DFT results

amorphous SiO$_{2}$ surface model (OH coverage = 4.1 nm⁻²), band of the twist of CH2 bonded to C and N (mixed with the wag of CH2 bonded to C and N; the higher in wavenumber of 2 such; one mode per cell) at the reacting site before the step (O)2Hf(NEtMe)2* + H2O → (O)2Hf(NEtMe)(OH)* + HNEtMe (earlier: Hf(NEtMe)4 binds at O-H and loses NEtMe as HNEtMe, then the grafted group loses NEtMe as HNEtMe to another O-H), 1.5 nm² supercell
functional: rev-vdW-DF2
remark: such values missed their lab check in r2SCAN+rVV10; one small patch, and a learned potential made the glass
harmonic frequency: 1306 1/cm